DFT results

| crystal | symmetry | case | theory | remark | result |
|---|---|---|---|---|---|
| In3AuBa2 | Cm | +1.5% biaxial strain in the (001) plane | PBEsol | - | volume 30.1 Å³/atom |
| Ba3HfZr2O9 | P-3m1 | +3.38% shear strain between [0001] and [11-20] | PBEsol | without LO-TO splitting | highest Γ-point phonon frequency 793 cm⁻¹ |